Relaxed structures from a DFT study of a Ge dangling bond (backed by three Ge) near the interface of SiO2 on Ge(001)

They can include metastable forms and reference structures, such as a clean host or a free molecule. Learned potentials proposed many of the starting structures, and made any amorphous part.

A periodic cell (Ge192H7O142Si60, net moment 1 μB), relaxed in HSE06:
401
Lattice="11.3532 11.3532 0 -11.3532 11.3532 0 -0.0758 -0.4005 28.642" pbc="T T T"
O -0.018 5.699 0.383
O -5.717 11.209 0.385
O 5.635 11.212 0.372
O -0.019 17.045 0.375
Ge -1.514 10.114 0.629
Ge 9.838 10.104 0.632
Ge -4.417 6.865 0.8
Ge -4.427 18.22 0.803
Ge -1.07 4.376 0.886
Ge -1.078 15.729 0.887
Ge 3.693 3.711 0.98
Ge -6.844 10.033 1.047
Ge 4.509 10.042 1.048
Ge 6.694 12.459 1.037
Ge 3.657 15.038 1.043
Ge 1.145 6.792 1.135
Ge -4.663 12.458 1.054
Ge -9.333 13.199 1.076
Ge 2.002 13.198 1.097
Ge 1.142 18.135 1.136
Ge -0.181 8.576 2.148
Ge -2.914 5.466 2.157
Ge -2.918 16.824 2.158
Ge -0.18 19.922 2.151
Ge 0.065 2.72 2.281
Ge -5.702 8.322 2.322
Ge 5.654 8.336 2.324
Ge -2.909 11.26 2.27
Ge 8.445 11.263 2.265
Ge 0.055 14.082 2.299
Ge 2.746 5.474 2.406
Ge -8.507 11.28 2.356
Ge 2.849 11.287 2.365
Ge -5.889 14.091 2.368
Ge 5.467 14.076 2.364
Ge 2.721 16.813 2.423
Ge -1.539 7.027 3.575
Ge 1.324 9.839 3.642
Ge 9.896 12.677 3.648
Ge -1.541 18.378 3.58
Ge 1.326 21.188 3.64
Ge 4.194 6.947 3.719
Ge -4.254 9.762 3.714
Ge 7.1 9.772 3.717
Ge -1.461 12.674 3.655
Ge -4.321 15.467 3.658
Ge 7.027 15.466 3.654
Ge 4.187 18.289 3.717
Ge 1.338 4.108 3.852
Ge -7.141 12.616 3.868
Ge 4.219 12.622 3.873
Ge 1.323 15.469 3.875
Ge -0.125 5.621 5.09
Ge -2.874 8.356 5.141
Ge 2.739 8.399 5.081
Ge -0.058 11.246 5.104
Ge 11.295 11.246 5.098
Ge -2.896 14.067 5.096
Ge 8.456 14.068 5.089
Ge -5.715 16.89 5.116
Ge 5.635 16.886 5.117
Ge -0.136 16.975 5.107
Ge -2.875 19.714 5.141
Ge 2.738 19.746 5.08
Ge -5.683 11.174 5.168
Ge 5.668 11.179 5.173
Ge -8.575 14.048 5.23
Ge 2.773 14.046 5.237
Ge -1.511 4.17 6.514
Ge -4.319 6.956 6.542
Ge 1.331 6.987 6.531
Ge 7.035 6.958 6.544
Ge -7.179 9.781 6.529
Ge -1.459 9.802 6.531
Ge 4.176 9.783 6.532
Ge -4.284 12.634 6.549
Ge -1.516 15.523 6.525
Ge 1.33 18.342 6.536
Ge -1.458 21.158 6.531
Ge 1.333 1.278 6.578
Ge 1.333 12.63 6.585
Ge 7.072 12.637 6.551
Ge -7.13 15.487 6.57
Ge 4.221 15.486 6.574
Ge -0.084 2.743 7.936
Ge 2.769 5.557 7.948
Ge -5.757 8.364 7.942
Ge 5.597 8.366 7.943
Ge -0.084 14.096 7.941
Ge -2.914 5.548 7.979
Ge -0.061 8.398 7.986
Ge -8.589 11.204 7.966
Ge -2.881 11.211 7.961
Ge 2.765 11.204 7.971
Ge 8.473 11.212 7.962
Ge -5.719 14.051 7.977
Ge 5.635 14.051 7.979
Ge -2.918 16.904 7.984
Ge 2.768 16.911 7.952
Ge -0.061 19.754 7.989
Ge 1.356 4.127 9.371
Ge -1.493 6.968 9.399
Ge 4.191 6.961 9.374
Ge -4.342 9.792 9.351
Ge 1.351 9.814 9.412
Ge 7.012 9.793 9.353
Ge -7.161 12.623 9.376
Ge 4.194 12.622 9.379
Ge -1.479 12.663 9.352
Ge 9.876 12.664 9.352
Ge -4.316 15.477 9.404
Ge 1.355 15.48 9.375
Ge 7.04 15.477 9.403
Ge -1.494 18.323 9.402
Ge 4.19 18.315 9.376
Ge 1.351 21.17 9.412
Ge -0.078 -0.078 10.798
Ge 2.768 2.685 10.798
Ge -0.054 5.541 10.804
Ge 5.6 5.54 10.804
Ge -8.563 8.389 10.791
Ge -2.938 8.398 10.8
Ge 2.792 8.388 10.79
Ge 8.415 8.4 10.803
Ge -5.75 11.194 10.797
Ge 5.605 11.194 10.8
Ge -0.079 11.273 10.796
Ge -2.891 14.039 10.796
Ge 2.77 14.039 10.799
Ge 8.462 14.039 10.796
Ge -0.055 16.895 10.806
Ge 5.601 16.893 10.804
Ge -1.458 4.079 12.21
Ge 4.203 4.09 12.206
Ge -4.361 6.98 12.232
Ge 1.38 6.982 12.188
Ge 6.993 6.98 12.233
Ge -7.171 9.796 12.245
Ge 4.183 9.794 12.246
Ge -1.543 9.88 12.179
Ge 9.81 9.882 12.182
Ge -4.311 12.603 12.19
Ge 7.043 12.603 12.194
Ge -1.459 15.433 12.211
Ge 4.204 15.443 12.208
Ge 1.378 18.336 12.19
Ge 1.347 1.293 12.261
Ge 1.349 12.644 12.259
Ge -0.066 8.485 13.495
Ge -0.068 19.84 13.498
Ge -2.913 5.504 13.554
Ge 2.794 5.528 13.587
Ge -5.715 13.992 13.607
Ge 5.638 13.992 13.61
Ge -2.914 16.858 13.557
Ge 2.792 16.88 13.588
Ge -0.072 2.685 13.718
Ge -5.79 8.381 13.702
Ge 5.566 8.38 13.704
Ge -8.613 11.189 13.682
Ge -2.958 11.228 13.705
Ge 2.74 11.187 13.681
Ge 8.399 11.232 13.711
Ge -0.071 14.037 13.713
Ge -1.438 6.978 14.804
Ge -1.439 18.333 14.809
Ge -4.28 4.065 14.992
Ge -7.181 12.623 15.046
Ge 4.172 12.619 15.048
Ge -4.282 15.415 14.993
Ge 1.326 4.218 15.063
Ge 4.13 6.946 15.1
Ge 1.328 9.75 15.106
Ge -4.388 9.787 15.146
Ge 6.967 9.786 15.147
Ge 1.324 15.567 15.064
Ge 4.127 18.301 15.097
Ge 1.329 21.104 15.107
Ge -1.511 1.269 15.167
Ge -1.51 12.617 15.155
Ge 0.365 6.176 16.209
Ge 0.365 17.528 16.21
Ge 3.034 3.011 16.306
Ge 5.478 5.301 16.337
Ge 2.228 7.85 16.346
Ge -2.665 8.451 16.262
Ge 3.031 14.357 16.309
Ge 5.476 16.656 16.329
Ge 2.228 19.204 16.348
Ge -2.663 19.808 16.271
Ge -2.569 3.067 16.426
Ge -2.563 14.414 16.415
Ge -0.355 10.899 16.511
Ge 11.005 10.902 16.516
Ge -5.822 11.25 16.543
Ge 5.532 11.245 16.543
H -1.482 4.137 16.57
H -1.474 15.483 16.553
O -1.443 9.56 16.841
O -1.437 20.917 16.841
O 4.226 4.183 16.887
O 4.225 15.535 16.867
O -4.732 12.363 17.373
O 6.626 12.355 17.371
O -3.1 7.62 17.745
O 2.423 2.346 17.837
O -4.933 5.69 17.788
O -0.488 6.041 17.769
H 2.524 8.184 17.807
O -6.752 10.446 17.841
O 4.604 10.441 17.842
O 2.433 13.7 17.848
O -4.914 17.045 17.783
O -0.493 17.396 17.767
O -3.1 18.993 17.761
H 2.527 19.537 17.808
O -3.004 2.738 18.116
O -5.646 8.111 18.131
O 5.698 8.099 18.143
O -2.976 14.072 18.108
O -0.054 -0.023 18.215
O -0.072 11.335 18.21
Si -4.432 7.078 18.453
Si 6.924 7.08 18.462
Si -4.299 13.301 18.618
Si 7.035 13.3 18.619
O 1.291 4.531 18.749
O 1.219 15.83 18.778
Si -6.183 9.396 18.941
Si 5.175 9.395 18.945
O -5.451 14.343 19.011
O 5.858 14.318 19.005
Si 2.222 3.28 19.134
Si 2.225 14.634 19.146
Si 0.159 5.593 19.175
Si 0.128 16.94 19.182
O -2.399 10.573 19.36
O 8.964 10.595 19.35
Si -0.798 10.743 19.536
Si 10.566 10.741 19.539
O 3.57 15.352 19.636
O 3.583 3.916 19.683
O 6.421 10.008 19.739
O -4.949 10.014 19.751
O 0.819 6.887 19.889
O -0.269 9.268 19.911
O 0.814 18.226 19.89
O -0.279 20.61 19.908
O -7.296 8.892 19.978
O 4.065 8.903 19.992
O -4.048 12.458 19.963
O 7.296 12.461 19.966
O -0.932 4.897 20.122
O -4.095 7.011 20.052
Si 5.058 15.096 20.146
O -0.992 16.291 20.128
O -4.092 18.365 20.063
Si -3.715 10.907 20.221
Si 7.647 10.912 20.214
Si -6.264 15.093 20.16
O 1.6 2.425 20.354
O 1.687 13.75 20.386
O 5.63 16.54 20.494
O -5.753 16.57 20.478
O -0.486 0.386 20.773
Si 0.513 8.195 20.787
O -0.503 11.753 20.761
Si 0.507 19.538 20.783
O -1.787 2.634 21.232
Si -4.45 5.876 21.161
O -1.802 13.998 21.218
Si -4.476 17.236 21.168
Si -1.754 4.246 21.338
O -3.251 4.813 21.286
O 1.874 8.889 21.322
Si -1.79 15.609 21.342
O -3.297 16.151 21.305
O 1.869 20.233 21.314
Si -7.946 8.404 21.365
Si 3.412 8.412 21.375
O 3.384 6.788 21.506
O 3.38 18.134 21.496
O -6.216 14.334 21.588
O 5.042 14.308 21.558
O 7.879 10.646 21.781
O -3.493 10.651 21.791
Si -0.893 1.454 21.903
Si 1.629 2.913 21.901
O 1.696 4.557 21.851
Si -0.913 12.818 21.892
Si 1.635 14.258 21.926
O 1.697 15.902 21.851
O -0.272 7.683 22.113
O -0.279 19.03 22.111
Si 2.684 5.699 22.49
Si 2.681 17.05 22.486
O 0.379 2.177 22.584
O -7.158 9.091 22.599
O 4.196 9.1 22.611
O 0.36 13.537 22.572
O -1.027 4.617 22.739
O -4.848 6.389 22.653
O 6.477 6.391 22.663
O -1.057 15.97 22.743
O -8.455 13.786 22.755
O 2.865 13.8 22.849
Si -7.09 14.63 22.919
Si 4.245 14.632 22.93
O -1.685 12.039 23.08
O 9.685 12.024 23.087
O 3.881 4.837 23.168
Si -3.169 11.424 23.17
Si 8.199 11.416 23.164
O 3.883 16.199 23.169
O -4.179 12.659 23.409
O 7.192 12.656 23.389
O 1.778 6.579 23.501
O 1.772 17.929 23.495
Si 0.381 7.411 23.576
O -6.492 11.505 23.568
O 4.865 11.523 23.558
Si 0.373 18.756 23.573
Si -6.997 10.015 23.917
Si 4.353 10.037 23.919
O 5.136 14.098 24.141
Si -1.425 5.163 24.199
O -3.008 5.366 24.152
Si -4.282 6.328 24.178
O 0.637 8.851 24.245
Si -5.556 12.632 24.241
Si 5.817 12.642 24.223
O -6.255 14.079 24.162
Si -1.448 16.517 24.205
O -3.03 16.73 24.162
Si -4.312 17.679 24.19
O 0.631 20.194 24.244
O -3.375 10.373 24.373
O 7.976 10.365 24.364
O -0.654 6.555 24.462
O -0.662 17.902 24.462
O -3.816 7.815 24.556
O 7.499 7.813 24.573
O -8.441 10.186 24.601
O 2.907 10.217 24.598
O -5.855 9.398 24.897
O 5.487 9.427 24.91
Si -4.258 9.251 25.126
Si 7.083 9.26 25.131
Si -9.714 9.503 25.301
Si 1.64 9.524 25.3
O -1.121 4.147 25.422
O -5.212 5.732 25.385
O -1.149 15.501 25.428
O -5.24 17.07 25.394
O -5.269 12.366 25.816
O 6.106 12.375 25.798
O -3.078 13.808 26.077
O 8.306 13.806 26.07
O 2.229 8.35 26.242
O -10.548 10.577 26.187
O 0.804 10.594 26.188
O 2.219 19.68 26.246
Si -2.144 3.696 26.593
H -1.732 7.891 26.633
Si -2.173 15.049 26.599
H -1.741 19.253 26.629
O -3.847 9.295 26.699
O 7.503 9.311 26.701
Si -4.81 4.985 26.787
Si -4.493 13.414 26.777
Si 6.885 13.419 26.759
O 6.019 14.802 26.847
Si -4.844 16.329 26.802
O -3.181 4.92 26.937
O -5.369 14.793 26.878
O -3.214 16.268 26.948
Si -2.708 8.509 27.554
Si 8.636 8.513 27.553
Si 2.442 8.363 27.834
Si -10.541 10.857 27.784
Si 0.814 10.871 27.787
Si 2.443 19.706 27.837
O -1.411 3.244 27.948
O -1.431 14.597 27.95
O -5.405 5.758 28.086
O 5.921 5.754 28.102
O -9.686 12.197 28.057
O 1.668 12.211 28.069
O -7.408 8.791 28.211
O 3.945 8.787 28.219
O -4.154 12.817 28.22
O 7.205 12.824 28.208
H 3.932 14.994 28.248
O 2.041 6.925 28.402
O 2.057 18.268 28.416
O -9.885 9.513 28.463
O 1.472 9.527 28.462
O -0.606 11.028 28.536
O 10.745 11.015 28.532
O -3.318 7.457 28.596
O -3.334 18.802 28.578

A periodic cell (Ge192H7O142Si60, charge -1), relaxed in HSE06:
401
Lattice="11.3532 11.3532 0 -11.3532 11.3532 0 -0.0758 -0.4005 28.642" pbc="T T T"
O -0.037 5.718 0.413
O -5.692 11.197 0.402
O 5.633 11.209 0.384
O -0.02 17.051 0.388
Ge 3.789 3.843 0.566
Ge 9.842 10.114 0.639
Ge -1.519 10.116 0.652
Ge -4.42 6.866 0.811
Ge -4.423 18.217 0.809
Ge -1.048 4.361 0.909
Ge -1.08 15.734 0.897
Ge -9.224 13.302 1.023
Ge 4.509 10.033 1.058
Ge -6.856 10.057 1.065
Ge -4.704 12.505 1.076
Ge 6.693 12.454 1.052
Ge 1.997 13.194 1.11
Ge 3.652 15.034 1.056
Ge 1.142 18.143 1.146
Ge 1.182 6.752 1.181
Ge -0.168 8.56 2.145
Ge -2.909 5.46 2.156
Ge -2.932 16.808 2.171
Ge -0.178 19.932 2.161
Ge 0.117 2.695 2.269
Ge 2.804 5.349 2.344
Ge -5.709 8.334 2.321
Ge 5.636 8.314 2.336
Ge -8.523 11.334 2.341
Ge -2.93 11.285 2.264
Ge 8.448 11.264 2.278
Ge 0.049 14.081 2.308
Ge -6.018 14.164 2.287
Ge 2.844 11.28 2.375
Ge 5.466 14.075 2.375
Ge 2.721 16.817 2.431
Ge -1.539 7.025 3.576
Ge 1.316 9.831 3.649
Ge 9.91 12.693 3.641
Ge -4.371 15.429 3.625
Ge -1.547 18.377 3.577
Ge 1.337 21.212 3.631
Ge 4.151 6.903 3.692
Ge -4.257 9.773 3.713
Ge 7.091 9.763 3.713
Ge -1.47 12.671 3.662
Ge 7.028 15.471 3.658
Ge 4.189 18.296 3.72
Ge 1.344 4.12 3.841
Ge -7.13 12.643 3.846
Ge 4.215 12.618 3.879
Ge 1.319 15.471 3.879
Ge -0.126 5.61 5.083
Ge -2.879 8.359 5.134
Ge 2.739 8.382 5.07
Ge -0.062 11.247 5.105
Ge 11.293 11.251 5.096
Ge -2.918 14.073 5.081
Ge 8.457 14.066 5.088
Ge -5.724 16.885 5.097
Ge 5.632 16.888 5.119
Ge -0.142 16.977 5.109
Ge -2.881 19.711 5.142
Ge 2.734 19.756 5.075
Ge -5.697 11.187 5.154
Ge 5.666 11.172 5.175
Ge -8.583 14.046 5.22
Ge 2.769 14.046 5.24
Ge -1.515 4.173 6.513
Ge 7.023 6.95 6.534
Ge -4.321 6.959 6.54
Ge 1.324 6.983 6.525
Ge -7.18 9.787 6.523
Ge -1.464 9.801 6.53
Ge 4.168 9.772 6.526
Ge -4.291 12.632 6.543
Ge 7.07 12.636 6.547
Ge -1.531 15.52 6.516
Ge 1.327 18.346 6.532
Ge -1.46 21.159 6.525
Ge 1.333 1.282 6.576
Ge 1.328 12.629 6.587
Ge -7.136 15.485 6.56
Ge 4.218 15.486 6.575
Ge -0.089 2.742 7.932
Ge 2.766 5.555 7.941
Ge -5.762 8.367 7.936
Ge 5.593 8.361 7.938
Ge -0.094 14.097 7.935
Ge 2.763 16.912 7.948
Ge -2.919 5.547 7.976
Ge -0.064 8.395 7.982
Ge -8.594 11.205 7.963
Ge -2.887 11.212 7.957
Ge 2.763 11.199 7.966
Ge 8.471 11.211 7.959
Ge 5.632 14.049 7.977
Ge -5.725 14.052 7.97
Ge -2.925 16.903 7.979
Ge -0.066 19.755 7.986
Ge -4.346 9.792 9.348
Ge 7.008 9.791 9.347
Ge -1.484 12.662 9.349
Ge 9.873 12.664 9.349
Ge 1.352 4.127 9.367
Ge -1.497 6.967 9.396
Ge 4.185 6.959 9.369
Ge 1.346 9.812 9.409
Ge -7.164 12.623 9.372
Ge 4.189 12.62 9.375
Ge -4.322 15.475 9.4
Ge 1.349 15.48 9.37
Ge 7.036 15.477 9.401
Ge -1.499 18.322 9.396
Ge 4.188 18.316 9.371
Ge 1.349 21.17 9.41
Ge -0.082 -0.079 10.795
Ge 2.765 2.685 10.793
Ge -0.058 5.54 10.8
Ge 5.596 5.539 10.8
Ge -8.566 8.389 10.787
Ge -2.942 8.398 10.797
Ge 2.788 8.387 10.787
Ge 8.412 8.399 10.798
Ge -5.754 11.195 10.793
Ge 5.602 11.193 10.796
Ge -0.082 11.273 10.794
Ge -2.896 14.039 10.792
Ge 2.764 14.038 10.794
Ge 8.459 14.038 10.793
Ge -0.06 16.895 10.802
Ge 5.597 16.892 10.8
Ge -1.461 4.079 12.208
Ge 4.199 4.089 12.203
Ge -4.363 6.979 12.229
Ge 1.375 6.981 12.185
Ge 6.989 6.979 12.229
Ge -7.174 9.795 12.242
Ge 4.179 9.794 12.242
Ge -1.547 9.88 12.177
Ge 9.807 9.881 12.178
Ge -4.314 12.602 12.189
Ge 7.041 12.602 12.19
Ge -1.462 15.432 12.207
Ge 4.2 15.442 12.203
Ge 1.376 18.334 12.185
Ge 1.346 1.293 12.257
Ge 1.344 12.644 12.257
Ge -0.07 8.484 13.493
Ge -0.069 19.838 13.492
Ge -2.916 5.504 13.553
Ge 2.789 5.527 13.585
Ge -5.719 13.992 13.604
Ge 5.635 13.991 13.605
Ge -2.917 16.858 13.552
Ge 2.79 16.88 13.584
Ge -0.073 2.684 13.713
Ge -5.791 8.38 13.699
Ge 5.562 8.38 13.699
Ge -8.615 11.188 13.679
Ge -2.959 11.23 13.705
Ge 2.738 11.188 13.679
Ge 8.395 11.23 13.706
Ge -0.074 14.037 13.713
Ge -1.441 6.978 14.806
Ge -1.439 18.331 14.803
Ge -4.283 4.062 14.99
Ge -7.183 12.621 15.046
Ge 4.171 12.62 15.046
Ge -4.284 15.416 14.989
Ge 1.322 4.215 15.063
Ge 4.125 6.947 15.095
Ge 1.325 9.749 15.102
Ge -4.39 9.786 15.144
Ge 6.964 9.786 15.144
Ge 1.323 15.568 15.061
Ge 4.127 18.299 15.095
Ge 1.327 21.102 15.102
Ge -1.511 1.265 15.159
Ge -1.513 12.619 15.159
Ge 0.363 6.176 16.209
Ge 0.364 17.529 16.206
Ge 3.031 3.008 16.305
Ge 5.475 5.302 16.329
Ge 2.226 7.851 16.344
Ge -2.667 8.454 16.264
Ge 3.031 14.361 16.303
Ge 5.475 16.654 16.331
Ge 2.227 19.203 16.343
Ge -2.664 19.806 16.261
Ge -2.566 3.062 16.416
Ge -2.57 14.417 16.417
Ge -0.353 10.898 16.511
Ge 11.001 10.898 16.512
Ge -5.823 11.248 16.541
Ge 5.531 11.247 16.542
H -1.48 4.133 16.559
H -1.482 15.488 16.558
O -1.445 9.564 16.845
O -1.444 20.916 16.844
O 4.224 4.183 16.877
O 4.224 15.535 16.878
O -4.729 12.357 17.372
O 6.624 12.356 17.375
O -3.1 18.979 17.747
O 2.431 2.349 17.845
O -4.928 5.691 17.787
O -0.489 6.049 17.772
O -3.106 7.631 17.752
H 2.523 8.184 17.805
O -6.75 10.447 17.846
O 4.604 10.445 17.846
O 2.429 13.701 17.841
O -4.927 17.044 17.784
O -0.488 17.398 17.768
H 2.524 19.536 17.804
O -2.984 2.724 18.11
O -5.657 8.104 18.141
O 5.705 8.107 18.138
O -2.992 14.085 18.111
O -0.058 -0.028 18.213
O -0.057 11.328 18.212
Si -4.435 7.079 18.457
Si 6.924 7.078 18.453
Si -4.309 13.3 18.617
Si 7.049 13.299 18.618
O 1.256 4.507 18.764
O 1.266 15.866 18.761
Si -6.179 9.398 18.946
Si 5.175 9.397 18.945
O -5.476 14.327 19.008
O 5.888 14.333 19.007
Si 2.227 3.285 19.141
Si 2.228 14.636 19.138
Si 0.146 5.594 19.181
Si 0.15 16.947 19.177
O -2.388 10.588 19.356
O 8.961 10.585 19.357
Si -0.787 10.743 19.538
Si 10.562 10.742 19.539
O 3.579 3.966 19.66
O -4.933 10.01 19.741
O 6.415 10.012 19.748
O 3.583 15.307 19.661
O 0.82 6.881 19.895
O -0.272 9.262 19.915
O 0.82 18.238 19.889
O -0.276 20.617 19.923
O -7.286 8.908 19.996
O 4.067 8.899 19.99
O -4.051 12.461 19.964
O 7.303 12.46 19.966
O -0.959 4.921 20.127
O -4.095 7.013 20.057
O -0.951 16.268 20.123
O -4.088 18.364 20.053
Si -3.706 10.912 20.218
Si 7.646 10.91 20.22
Si -6.278 15.096 20.153
Si 5.081 15.093 20.154
O 1.649 2.414 20.372
O 1.642 13.768 20.367
O -5.73 16.554 20.486
O 5.618 16.554 20.492
O -0.493 0.399 20.764
Si 0.514 8.192 20.79
O -0.486 11.747 20.767
Si 0.514 19.544 20.791
O -1.793 2.644 21.229
Si -4.46 5.883 21.169
O -1.788 13.992 21.223
Si -4.454 17.233 21.162
Si -1.768 4.256 21.345
O -3.27 4.811 21.298
O 1.877 8.887 21.32
Si -1.763 15.604 21.339
O -3.264 16.16 21.291
O 1.875 20.24 21.321
Si -7.939 8.413 21.378
Si 3.415 8.409 21.375
O 3.387 6.786 21.504
O 3.388 18.142 21.502
O -6.263 14.321 21.573
O 5.099 14.314 21.571
O -3.479 10.65 21.785
O 7.874 10.648 21.788
Si -0.9 1.464 21.898
Si 1.635 2.912 21.916
O 1.7 4.556 21.854
Si -0.898 12.813 21.897
Si 1.635 14.264 21.911
O 1.703 15.908 21.85
O -0.269 7.685 22.119
O -0.266 19.027 22.119
Si 2.687 5.7 22.493
Si 2.692 17.051 22.488
O 0.372 2.183 22.578
O -7.159 9.098 22.616
O 4.2 9.096 22.61
O 0.374 13.534 22.577
O -1.035 4.622 22.743
O -4.858 6.396 22.66
O 6.503 6.393 22.654
O -1.031 15.968 22.739
O -8.469 13.794 22.806
O 2.887 13.791 22.797
Si -7.095 14.631 22.928
Si 4.261 14.626 22.922
O -1.674 12.033 23.082
O 9.681 12.033 23.082
O 3.887 4.842 23.169
Si -3.16 11.421 23.168
Si 8.196 11.421 23.169
O 3.892 16.191 23.162
O -4.169 12.658 23.395
O 7.187 12.658 23.396
O 1.781 6.581 23.502
O 1.787 17.927 23.502
Si 0.384 7.412 23.583
O -6.489 11.514 23.573
O 4.87 11.509 23.572
Si 0.389 18.756 23.583
Si -6.997 10.027 23.933
Si 4.362 10.021 23.929
O -3.006 16.726 24.147
Si -1.43 5.166 24.207
O -3.012 5.377 24.151
Si -4.289 6.333 24.187
Si -5.541 12.637 24.239
Si 5.814 12.635 24.237
O -6.231 14.089 24.153
O 5.12 14.084 24.152
Si -1.425 16.51 24.203
Si -4.281 17.684 24.18
O 0.647 20.195 24.249
O 0.643 8.851 24.251
O -3.372 10.371 24.368
O 7.983 10.373 24.372
O -0.652 6.555 24.467
O -0.644 17.896 24.467
O -3.825 7.82 24.563
O 7.538 7.819 24.552
O -8.441 10.2 24.616
O 2.92 10.194 24.613
O -5.853 9.411 24.908
O 5.505 9.405 24.905
Si -4.255 9.259 25.136
Si 7.103 9.253 25.132
Si -9.712 9.51 25.318
Si 1.645 9.514 25.316
O -1.127 4.147 25.424
O -5.217 5.732 25.391
O -1.125 15.488 25.419
O -5.21 17.087 25.383
O -5.245 12.369 25.809
O 6.109 12.371 25.809
O -3.043 13.793 26.083
O 8.309 13.804 26.083
O -10.559 10.572 26.199
O 0.813 10.593 26.196
O 2.218 8.336 26.259
O 2.227 19.686 26.257
Si -2.144 3.697 26.606
H -1.73 7.911 26.645
Si -2.145 15.042 26.599
H -1.733 19.239 26.646
O -3.841 9.309 26.704
O 7.515 9.296 26.701
Si -4.813 4.985 26.795
Si -4.467 13.413 26.776
Si 6.887 13.418 26.772
O -5.328 14.802 26.837
O 6.018 14.801 26.847
Si -4.809 16.337 26.787
O -3.185 4.921 26.935
O -3.179 16.272 26.93
Si -2.708 8.521 27.571
Si 8.649 8.509 27.569
Si -10.54 10.869 27.8
Si 0.811 10.868 27.797
Si 2.435 8.354 27.854
Si 2.443 19.714 27.851
O -1.406 3.254 27.956
O -9.678 12.198 28.049
O -1.406 14.602 27.953
O -5.41 5.751 28.096
O 5.954 5.766 28.08
O 1.664 12.209 28.079
O -7.413 8.802 28.227
O 3.938 8.793 28.223
O -4.157 12.823 28.224
O 7.198 12.824 28.22
H 3.925 14.989 28.26
O 2.039 6.921 28.426
O 2.055 18.271 28.422
O -9.897 9.513 28.472
O 1.467 9.525 28.473
O -0.613 11.024 28.535
O 10.74 11.026 28.535
O -3.33 7.449 28.583
O -3.324 18.812 28.604
